Within r2SCAN, the (001) surface of Sr2AlO4 [I4/mmm] (18.7 Å film) is found to have a density of states within about 0.2 eV of the Fermi energy of 1.053 states/eV per atom. Within r2SCAN, the Mn5Rh (10-10) surface [P-62m, hexagonal] (t_film = 15.1 Å) is found to have a work function of 4.37 eV. the Ni3Si4 (11-20) surface [R-3m, rhombohedral] (t_film = 7.2 Å) was studied in r2SCAN, where its average nearest-neighbor distance equals 2.252 Å, its film thickness measured between the outermost atomic centers equals 5.611 Å and its closest atom–atom distance equals 2.199 Å. A neutral H interstitial defect in Sc5Ir3 [P-1, triclinic] (32-atom simulation cell) was studied in r2SCAN, where its maximum host-atom displacement equals 0.057 Å.